DFT results

Crystal  Space group  Case  Theory  Remark  Result
α-cristobalite SiO2(101) with a single-silanol density of 4.9 nm⁻²  -  gain peak (mostly the O-H stretch of hydrogen-bonded OH bonded to Hf and Si) in the infrared difference spectrum (after less before, reacting groups only, field normal to the surface, 20 cm-1 line width) of the step O-Hf(C5H5)(OH)2* + H2O → O-Hf(OH)3* + CpH (earlier: HfCp(NMe2)3 binds at O-H and loses NMe2 as HNMe2, then H2O replaces the grafted group's NMe2 with OH, releasing HNMe2 (twice)), 1.6 nm² supercell  r2SCAN+rVV10  such values missed their lab check in r2SCAN+rVV10; the product may have lower forms  harm. freq. 3444 1/cm
gaseous Ti(PH2)I3  -  -  ωB97X-D3(BJ)  -  electric dipole moment 0.46 D
hydroxylated rutile SnO2(110) (OH_t 4.7 nm⁻², OH_br 4.7 nm⁻²)  -  surface O atom (bonded to H and Sn, and to Ga of the adsorbate; 0.1 Å above the adsorbate-free surface's top heavy atom; one of 2 alike) beside the adsorbed product of the step O-H* + O-GaEt2* → (O)2GaEt* + C2H6 (earlier: GaEt3 binds at O-H and loses Et as C2H6), adsorbate coverage of 0.78 per nm²  r2SCAN ΔSCF on r2SCAN+rVV10 geometries  its lab check passed, but had no case like this; the product may have lower forms  O 1s BE (vs. E_vac of the adsorbate-free surface, one-point calibration to experiment) 537.38 eV; binding energy offset of the oxygen 1s photoemission peak from the substrate's own peak 1.38 eV; initial-state contribution to the O 1s core-level shift relative to the substrate peak 0.37 eV; final-state contribution to the O 1s core-level shift relative to the substrate peak 1.01 eV
reaction Co(Me-amd)2* → Co(CH3NC(CH2)NCH3)(Me-amd)* + H* on Si-terminated CoSi2(111) precovered with 6.1 I per nm²  -  1.49 nm² cell, Me-amd: N,N'-dimethylacetamidinate  r2SCAN+rVV10//rev-vdW-DF2  the same calculation in rev-vdW-DF2 missed its lab check on clean surfaces' barriers; the surface itself rearranges; the search may have missed a lower arrangement of the layer; may be bound too weakly, as this method favours another spin  apparent activation barrier, referenced to the gas-phase reactant 0.83 eV
the reaction Ru(cymene)(tmm)* → Ru(cyclo[C(C(CH3)2)CHCHC(CH3)CHCH])(tmm)* + H* on Ru(0001) precovered with 3.8 NH per nm²  -  1.59 nm² cell, cymene: p-cymene, tmm: trimethylenemethane  harmonic transition-state theory on r2SCAN+rVV10//rev-vdW-DF2  the same calculation in rev-vdW-DF2 missed its lab check on clean surfaces' barriers; any barrier to entering the layer is left out; may be too fast, as any rise to the separated fragments isn't counted  base-10 logarithm of the reaction probability per incident gas molecule at 300 °C, if not blocked by the layer 0.0
SiI2N(CH3)2* dissociation to SiIN(CH3)2* and I* on Mo/Si-terminated t-MoSi2(110)  -  -  rev-vdW-DF2  not checked against measurements; an adsorbate has partly split  energy of reaction with all species adsorbed separately -0.13 eV
amorphous In-Ga-O with In:Ga = 1:2  -  O atom (bonded to 3 Ga; 3.68 Å from the defect) at interstitial H (charge -1; as a hydroxyl; nearest metals Ga at 2.5 Å, In at 2.7 Å, Ga at 2.8 Å, Ga at 3.0 Å and In at 3.1 Å)  r2SCAN  not checked against measurements; a learned potential made the glass; metals trap two of the electrons, and in HSE06 such forms are almost never as stable as charge +1; without the cell's charged background, about 0.2 eV higher per unit of positive charge; with the core hole its sign may differ  initial-state ΔBE(O 1s) vs. the O mean in the defect-free film -0.20 eV; initial-state O 1s core-level binding energy shift relative to the same atom in the defect-free structure -0.02 eV
bare NiAl(110)  -  ordered monolayer of the carboxylic acid C5H10O2 (R-COOH → RCOO* + ½ H2, R = butyl)  r2SCAN+rVV10 on rev-vdW-DF2 geometries  this kind of calculation missed its lab check  preferred areal density based on per-molecule energy (3.46 versus 4.33) 4.33 molecules/nm²
amorphous In-Ga-O with In:Ga = 1:5  -  O atom (bonded to 1 In and 2 Ga; 2.89 Å from the defect) at interstitial H (charge -1; as a hydroxyl; nearest metals Ga at 2.5 Å, Ga at 2.6 Å, Ga at 2.8 Å, Ga at 3.0 Å and Ga at 3.2 Å)  r2SCAN  not checked against measurements; a learned potential made the glass; metals trap two of the electrons, and in HSE06 such forms are almost never as stable as charge +1; includes a lasting rearrangement of the glass; without the cell's charged background, about 0.2 eV higher per unit of positive charge; with the core hole its sign may differ  initial-state ΔBE(O 1s) vs. the O mean in the defect-free film -0.27 eV; initial-state O 1s core-level binding energy shift relative to the same atom in the defect-free structure 0.01 eV
bare hexagonal La2O3(0001)  -  F atom (in F5Mo; bonded to Mo; one of 2 alike) of reacted MoF6 (split into F5MoO (with O from the slab, on La) and F (on La)), coverage 0.83 per nm²  r2SCAN ΔSCF on r2SCAN+rVV10 geometries  its lab check passed, but had no case like this; other products may be lower; a little less sure, as it converged slowly  F 1s BE (vs. E_vac of the adsorbate-free surface, one-point calibration to experiment) 690.39 eV
wurtzite AlN  P63mc  Mg on Al's site next to Y on Al's site, charge 0, spin 1/2, about Cs symmetry, nucleus: N with 3 Al at 1.84 to 1.86 Å and 1 Mg at 1.98 Å, 3.09 Å from the atom with the most spin, mean of 2 alike  r2SCAN on HSE06 geometries  -  CQ(¹⁴N) -0.45 MHz; site spin magnetisation (Voronoi-cell integration) 0.042 electrons
amorphous phase of In-Ga-Zn-O with 5:1:6 cation stoichiometry  -  Zn atom (bonded to 4 O at 1.91 to 2.12 Å), no defects, quench #7  HSE06 on r2SCAN geometries  such values missed their lab check; a learned potential made the glass  C_Q (e²qQ/h) of ⁶⁷Zn 42.6 MHz
wurtzite GaN  -  complex formed by a Mn atom occupying a Ga lattice site and a S atom occupying a N lattice site, charge 0, spin 5/2, about Cs symmetry, nucleus: Ga with 3 N at 1.91 to 1.92 Å and 1 S at 2.23 Å, 3.72 Å from the atom with the most spin, mean of 2 alike  PBEsol on HSE06 geometries  the isotropic part lacks core polarization  ⁶⁹Ga isotropic hyperfine coupling 6.03 MHz; anisotropic part (A∥ − a_iso)/2 of the ⁶⁹Ga hyperfine interaction 0.58 MHz
H interstitial near where HfO2 meets the (0001) face of GaN  -  1.3 Å into a-HfO2 from interface 1, Ga-face GaN(0001)/a-HfO2, bonded to 1 O for q = +1, to 2 Hf for q = -1, EF = VBM of GaN, relative to H2 molecules  HISS  one site in one model; the H stays a proton, with its electrons on the stack's own atoms; not checked against measurements  formation energy (q = 0) 1.23 eV
amorphous phase of In-Ga-Zn-O with 1:2:1 cation stoichiometry  -  O atom (bonded to 1 In, 2 Ga and 1 Zn; 2.84 Å from the defect) at an O vacancy holding one H (charge -1; as H on metal; the missing O was bonded to 1 In, 1 Ga and 1 Zn; nearest metals In at 1.6 Å, Zn at 1.9 Å, Ga at 2.1 Å, Ga at 3.1 Å and Ga at 3.3 Å)  HSE06 on r2SCAN geometries  such values missed their lab check; a learned potential made the glass; it may ionize in a larger cell; metals trap two of the electrons, and in HSE06 such forms are almost never as stable as charge +1; includes a lasting rearrangement of the glass  C_Q(¹⁷O) 2.44 MHz
one antimony atom incorporated on the titanium sublattice of TiSi at 3.1 Å below the Si/Ti-terminated (210) face  -  b < c < a setting  BEEF-vdW on rescaled rev-vdW-DF2 geometries  the same calculation in rev-vdW-DF2 missed its lab check on pure metals  ΔE_sub (Sb from SbH3(g) − 3/2 H2(g), Ti to Ti(s)) 2.93 eV; E_seg (vs. equivalent site 5.1 Å deep, negative when this site is preferred) -0.74 eV